Formula  Symmetry  Case  Theory  Remark  ΔH relative to P-4m2 [meV per atom]
AlTaO4  P2/c, No. 13  3 GPa  PBE  doubtful: it includes the strain energy of another functional's geometry  -191.9
AgScTe2  P4/mmm, No. 123  1 GPa  PET-OMat-S (machine-learned potential)  -  -46.69
SiZrO4  Cmmm, No. 65  3 GPa  rigid-ion Morse (force field)  -  -495.7
ScTaO4  C2/c, No. 15  10 GPa  RPBE  doubtful: it includes the strain energy of another functional's geometry  -63.79